First-principles data

Task: estimate the DFT-PBE result for ScAlN$_{2}$ in No. 8 (remark: doubtful: the cell and its end members may not have kept one structure).
Answer: ΔE$_{mix}$ vs. P63mc AlN and P63mc ScN 109.6 meV/atom